Formula	Space group	measured	Theory	Result
Fr2GaF5	P4/mmm	-	r²SCAN shifted to the HSE06 gap + spin-orbit coupling	RI (long-wavelength limit) 1.49; optical permittivity ε_opt 2.21; RI at 589 nm 1.50; Δn(λ → ∞) 0.008; 589 nm birefringence 0.009; Abbe number V_d 78
C₁₀H₈Br₂Fe	P2₁, no. 4	-	r²SCAN+rVV10 shifted to the HSE06 gap	RI (long-wavelength limit) 1.82; optical permittivity ε_opt 3.32; RI at 589 nm 1.85; Δn(λ → ∞) 0.125; 589 nm birefringence 0.141; Abbe number V_d 37
C₁₀H₁₂Br₂O₄	P2₁/c, no. 14	-	r²SCAN+rVV10 shifted to the HSE06 gap	RI (long-wavelength limit) 1.78; optical permittivity ε_opt 3.16; RI at 589 nm 1.85; Δn(λ → ∞) 0.390; 589 nm birefringence 0.516; Abbe number V_d 13
Mg₃IrO₆	R3̄, no. 148	-	r²SCAN shifted to the HSE06 gap	RI (long-wavelength limit) 2.44; optical permittivity ε_opt 5.96; RI at 589 nm 3.30; Δn(λ → ∞) 0.029; 589 nm birefringence 0.273; E_onset (direct absorption, α = 1/μm) 2.09 eV
PbZrO₃	I4/mcm, no. 140	PbZrO3 (Pbam): refractive index = 2.2 (at 589 nm, greatest principal value), electronic permittivity = 4.8	r²SCAN shifted to the HSE06 gap + spin-orbit coupling	RI (long-wavelength limit) 2.44; optical permittivity ε_opt 5.94; RI at 589 nm 2.56; Δn(λ → ∞) 0.038; 589 nm birefringence 0.031; Abbe number V_d 15
SrCrThN₄	P2₁/m, no. 11	-	r²SCAN shifted to the HSE06 gap	RI (long-wavelength limit) 2.53; optical permittivity ε_opt 6.40; RI at 589 nm 2.71; Δn(λ → ∞) 0.245; 589 nm birefringence 0.308; Abbe number V_d 9.6
Li₃Mg₂UO₆	C2/m, no. 12	-	r²SCAN+U shifted to the HSE06 gap	RI (long-wavelength limit) 1.86; optical permittivity ε_opt 3.46; RI at 589 nm 1.89; Δn(λ → ∞) 0.083; 589 nm birefringence 0.089; Abbe number V_d 41
MgSc₂Br₆	C2/m, no. 12	-	r²SCAN+rVV10 shifted to the HSE06 gap	RI (long-wavelength limit) 2.60; optical permittivity ε_opt 6.73; RI at 589 nm 2.27; Δn(λ → ∞) 1.202; 589 nm birefringence 0.629; E_onset (direct absorption, α = 1/μm) 0.94 eV
LiYMgCl₆	P3̄1c, no. 163	-	r²SCAN shifted to the HSE06 gap	RI (long-wavelength limit) 1.73; optical permittivity ε_opt 2.99; RI at 589 nm 1.75; Δn(λ → ∞) 0.023; 589 nm birefringence 0.025; Abbe number V_d 44
SrSnSiO5	C2/c	-	r²SCAN shifted to the HSE06 gap	RI (long-wavelength limit) 1.75; optical permittivity ε_opt 3.05; RI at 589 nm 1.77; Δn(λ → ∞) 0.038; 589 nm birefringence 0.039; Abbe number V_d 57
Tl₃Y₂NpS₆	C2/m, no. 12	-	r²SCAN+rVV10 shifted to the HSE06 gap	RI (long-wavelength limit) 2.58; optical permittivity ε_opt 6.66; RI at 589 nm 2.82; Δn(λ → ∞) 0.022; 589 nm birefringence 0.127; E_onset (direct absorption, α = 1/μm) 2.44 eV
K₂LaPuO₄	P2/m, no. 10	-	r²SCAN shifted to the HSE06 gap	RI (long-wavelength limit) 1.91; optical permittivity ε_opt 3.65; RI at 589 nm 1.98; Δn(λ → ∞) 0.153; 589 nm birefringence 0.193; E_onset (direct absorption, α = 1/μm) 2.94 eV
LiAc(CO₃)₂	C2/c, no. 15	-	r²SCAN shifted to the HSE06 gap	RI (long-wavelength limit) 1.68; optical permittivity ε_opt 2.82; RI at 589 nm 1.70; Δn(λ → ∞) 0.139; 589 nm birefringence 0.145; Abbe number V_d 66
Cs₂HgTl₂Te₂	C2/m, no. 12	-	r²SCAN+rVV10 shifted to the HSE06 gap	RI (long-wavelength limit) 2.86; optical permittivity ε_opt 8.15; RI at 589 nm 3.74; Δn(λ → ∞) 0.580; 589 nm birefringence 1.299; E_onset (direct absorption, α = 1/μm) 1.46 eV
TiH₂I₃	P6₃/mmc, no. 194	-	r²SCAN+U+rVV10 shifted to the HSE06 gap	RI (long-wavelength limit) 2.10; optical permittivity ε_opt 4.39; RI at 589 nm 2.29; Δn(λ → ∞) 0.142; 589 nm birefringence 0.198; E_onset (direct absorption, α = 1/μm) 2.30 eV
PtSbP	P213	-	r²SCAN shifted to the HSE06 gap	RI (long-wavelength limit) 4.62; optical permittivity ε_opt 21.4; RI at 589 nm 5.66; E_onset (direct absorption, α = 1/μm) 1.20 eV; calculated absorption onset relative to the band gap 0.48 eV; E_onset (direct absorption, α = 10/μm) 1.42 eV
AuGaS2	Fdd2	-	r²SCAN shifted to the HSE06 gap	RI (long-wavelength limit) 2.58; optical permittivity ε_opt 6.66; RI at 589 nm 2.76; Δn(λ → ∞) 0.327; 589 nm birefringence 0.396; Abbe number V_d 11
(B₂H₄Br₂)(H₂)	P1̄, no. 2	-	r²SCAN+rVV10 shifted to the HSE06 gap	RI (long-wavelength limit) 1.63; optical permittivity ε_opt 2.65; RI at 589 nm 1.65; Δn(λ → ∞) 0.227; 589 nm birefringence 0.249; Abbe number V_d 36
r-BS	R3̄m, no. 166	-	r²SCAN+rVV10 shifted to the HSE06 gap	RI (long-wavelength limit) 2.41; optical permittivity ε_opt 5.82; RI at 589 nm 2.49; Δn(λ → ∞) 0.383; 589 nm birefringence 0.420; Abbe number V_d 27
BaAsF5	Pbcm	-	r²SCAN shifted to the HSE06 gap	RI (long-wavelength limit) 1.57; optical permittivity ε_opt 2.46; RI at 589 nm 1.58; Δn(λ → ∞) 0.050; 589 nm birefringence 0.052; Abbe number V_d 53
NaB₃H₈	Pmmn, no. 59	-	r²SCAN+rVV10 shifted to the HSE06 gap	RI (long-wavelength limit) 1.63; optical permittivity ε_opt 2.65; RI at 589 nm 1.65; Δn(λ → ∞) 0.072; 589 nm birefringence 0.077; Abbe number V_d 48
Cs3YAc2S6	C2/m	-	r²SCAN+rVV10 shifted to the HSE06 gap	RI (long-wavelength limit) 2.10; optical permittivity ε_opt 4.40; RI at 589 nm 2.19; Δn(λ → ∞) 0.059; 589 nm birefringence 0.073; Abbe number V_d 17
Li₂InPaBr₈	P2/m, no. 10	-	r²SCAN+rVV10 shifted to the HSE06 gap	RI (long-wavelength limit) 2.04; optical permittivity ε_opt 4.18; RI at 589 nm 2.02; Δn(λ → ∞) 0.271; 589 nm birefringence 0.114; E_onset (direct absorption, α = 1/μm) 1.63 eV
C₈H₁₅F₆N₂P	P2₁/m, no. 11	-	r²SCAN+rVV10 shifted to the HSE06 gap	RI (long-wavelength limit) 1.53; optical permittivity ε_opt 2.33; RI at 589 nm 1.54; Δn(λ → ∞) 0.127; 589 nm birefringence 0.137; Abbe number V_d 56